Calculated properties

compound; symmetry; method; formation energy from the elements [eV/atom]
TaPt7Si8; #6; MACE-MPA-0 (machine-learned potential); -0.63